Calculated properties

Crystal; Symmetry; System; Theory; Remark; Result
HCOOH on clean Ta-terminated θ-TaN(0001); -; undissociated, 1.12 molecules/nm²; rev-vdW-DF2; "the surface is metastable, as it has a lower form; at best metastable, as a reacted form is lower in r2SCAN+rVV10"; shortest bond from adsorbate C to surface Ta 2.19 Å
bare W(110) slab; -; "reaction Hf(MeCp)2Me(OMe) → C14H19HfO* + H* (by C-H scission; Hf(MeCp)2Me(OMe) = methoxo(methyl)bis(methylcyclopentadienyl)hafnium), cell footprint 1.13 nm²"; RPBE//r2SCAN+rVV10; "r2SCAN+rVV10 missed its lab check on barriers; crowded by its periodic images"; transition-state energy (relative to the separated reactants) 0.66 eV
alpha-quartz silicon(IV) oxide; P3221; substitutional C impurity at the O site, charge -1, spin 1/2, about C1 symmetry, nucleus: O with 2 Si at 1.60 to 1.65 Å, 2.81 Å from the atom with the most spin; PBEsol on HSE06 geometries; -; "isotropic ¹⁷O hyperfine coupling a -6.89 MHz; axial ¹⁷O hyperfine coupling b (A∥ = a + 2b) -5.45 MHz; quadrupole coupling eQVzz/h of ¹⁷O -4.72 MHz; net spin on the atom (in its Voronoi cell) 0.034 electrons"
amorphous oxide of In and Zn in the atomic ratio 1:2; -; "O atom (bonded to 2 In and 1 Zn; 2.95 Å from the defect) at an O vacancy holding one H (charge +1; as H on metal; the missing O was bonded to 3 In and 1 Zn; nearest metals Zn at 2.1 Å, In at 2.1 Å, In at 2.6 Å, In at 3.1 Å and In at 3.2 Å)"; HSE06 on r2SCAN geometries; "such values missed their lab check; a learned potential made the glass"; quadrupole coupling C_Q of ¹⁷O -3.56 MHz
low-density amorphous InGaZnO4 (5.53 g/cm³); -; "Ga atom (bonded to 4 O; 3.81 Å from the defect) at interstitial H (charge +1; as a hydroxyl; nearest metals Zn at 2.5 Å, Ga at 2.5 Å, Zn at 2.5 Å, Ga at 2.7 Å and Zn at 3.0 Å)"; r²SCAN; "such values missed their lab check; a learned potential made the glass"; "quadrupole coupling C_Q of ⁷¹Ga -11.9 MHz; field-gradient asymmetry η 0.83"
amorphous oxide of Ga and Zn in the atomic ratio 5:1; -; "Ga atom (neighbours O at 1.84, 1.86, 1.86 and 1.86 Å; nearest metal Ga at 2.75 Å; 4.21 Å from the defect) at an O vacancy holding one H (charge 0; as H on metal; the missing O was bonded to 3 Ga; nearest metals Ga at 1.6 Å, Ga at 1.7 Å, Ga at 1.9 Å, Zn at 3.2 Å and Ga at 3.3 Å)"; r²SCAN; "a learned potential made the glass; this form is never the stable one in HSE06"; "net s spin on the atom (in its PAW sphere) 0.004 electrons; net p spin on the atom (in its PAW sphere) 0.003 electrons; net d spin on the atom (in its PAW sphere) 0.000 electrons"
rhombohedral LaAlO3; R-3c; vacancy of La, in its lowest form at each charge; HSE06; "rough, as the host's stress is far from linear; the supercell may bias an open shell's anisotropy; not checked against measurements"; "transition level above the valence band top at a hydrostatic volume change of -1.5% (-2/-3) 0.791 eV; transition level above the valence band top at a hydrostatic volume change of +1.5% (-2/-3) 0.790 eV; transition level above the valence band top at +2% biaxial strain in the (001) plane (-2/-3) 0.722 eV; transition level above the valence band top at -1% strain under uniaxial stress along [100] in the most favourable orientation (-2/-3) 0.725 eV"
SiH4 adsorbed on GaN(0001), with H on three in four of the top Ga atoms; -; coverage 0.95 per nm², intact; r2SCAN+rVV10; the slab has an unscreened polarization field; "shortest bond from adsorbate H to surface Ga 1.88 Å; largest change in Si-H bond length on adsorption 0.046 Å"